Simulation summary

Task: estimate the OFR2 result for Pt₇Li₃ [No. 12] (remark: doubtful: it includes the strain energy of another functional's geometry).
Answer: E_f -0.41 eV/atom